Crystal, System, Theory, Remark, "Upper bound of the ALD temperature window, 50–400 °C scan [°C]"
"AB-type thermal ALD cycle for Ir on Ir(111) (A = Ir(C5H5)(CO)2, B = O3)", "doses: 10 Pa for 2 s then 100 Pa for 10 s, with 5 s purges", a mean-field microkinetic model on optB88-vdW//rev-vdW-DF2 (worse than guessing on published processes), "this model missed its lab check; the precursor already loosens a ligand as it lands; the model has no sink for the precursor's carbon, so any that stays limits growth; no sign that the precursor is stable; saturation is unsure, as dense layers rebuild the surface; near this end, the outcome rests on a by-product's vapour pressure, which is very unsure", 400
Ru thermal ALD on Ru(0001) with Ru(cymene)(chd) as precursor and O3 as co-reactant, "doses: 10 Pa for 2 s then 100 Pa for 10 s, with 5 s purges, chd: 1,3-cyclohexadiene, cymene: p-cymene", a mean-field microkinetic model on rev-vdW-DF2 (worse than guessing on published processes), "this model missed its lab check; the model has no sink for the precursor's carbon, so any that stays limits growth; no sign that the precursor is stable; rests on which adsorbates are assumed to crowd each other; the precursor may go on decomposing, so the real window may end far lower; the film may be impure", 400
Rh-on-Rh(111) thermal ALD with a cyclopentadienyl(butadiene)rhodium dose ahead of each H2 dose, "doses: 10 Pa for 2 s then 100 Pa for 10 s, with 5 s purges", a mean-field microkinetic model on rev-vdW-DF2 (worse than guessing on published processes), "this model missed its lab check; the precursor already loosens a ligand as it lands; the model has no sink for the precursor's carbon, so any that stays limits growth; no sign that the precursor is stable; the precursor may go on decomposing, so the real window may end far lower; the film may be impure; the window has gaps", 400
"thermal ALD of RhAl on Al/Rh-terminated RhAl(110) from [RhCl(CO)2]2, then AlI3, then H2", "doses: 10 Pa for 2 s then 100 Pa for 10 s then 100 Pa for 10 s, with 5 s purges", a mean-field microkinetic model on RPBE//rev-vdW-DF2 (worse than guessing on published processes), "this model missed its lab check; growth from the precursor alone may be false; the model has no sink for the precursor's carbon, so any that stays limits growth; no sign that the precursor is stable", 250
Mo thermal ALD on Mo(110) with a CpMoH(CO)3–O2–CH3OH dosing sequence, "doses: 10 Pa for 2 s then 100 Pa for 10 s then 100 Pa for 10 s, with 5 s purges", a mean-field microkinetic model on r²SCAN+rVV10//rev-vdW-DF2 (worse than guessing on published processes), "this model missed its lab check; the model has no sink for the precursor's carbon, so any that stays limits growth; no sign that the precursor is stable; saturation is unsure, as dense layers rebuild the surface", 400